{"compound": "Rh", "space_group": "#225", "system": "C trapped at a vacancy, C next to 5 Rh, including the vacancy's formation, C taken from CH4 with release of H2", "method": "PBEsol on rescaled r2SCAN geometries", "remark": "not checked against measurements", "heat of solution without zero-point correction [eV]": 3.83, "solution energy E_sol with r²SCAN ZPE [eV]": 3.28}